Within ωB97M-V/SMD//B3LYP-D4, Si–O bond cleavage in Si(OH)2F-OSi(OH)3 (a cluster model of SiO2) by F⁻ in aqueous solution (6 extra explicit H2O, [etchant] = 1 M, associative pathway) (remark: this method missed its lab check; the change with temperature is unreliable) is found to have a Gibbs free energy barrier at 80 °C (largest rise from the reactants or any preceding minimum) of 60.2 kJ/mol and a log10 of the Eyring rate constant per bond (s⁻¹) at 80 °C and 1 M etchant of 4.0.

the wet-etch reaction in which liquid water breaks the Ge-Ge bond of germanium modeled as a Ge(OH)F2-GeH3 cluster (associative reaction in pure water with 3 more waters included explicitly) was studied in ωB97M-V/SMD//B3LYP-D4 (remark: this method missed its lab check; the change with temperature is unreliable; ωB97M-V's barriers for Ge and SiGe are far above those from measured etch rates), where its Gibbs free energy barrier at 80 °C (largest rise from the reactants or any preceding minimum) equals 189.6 kJ/mol, its lg(k/s⁻¹) per bond from Eyring theory in pure H2O at 80 °C equals -15.2, its Gibbs free energy barrier at 160 °C (largest rise from the reactants or any preceding minimum) equals 203.8 kJ/mol and its lg(k/s⁻¹) per bond from Eyring theory in pure H2O at 160 °C equals -11.6.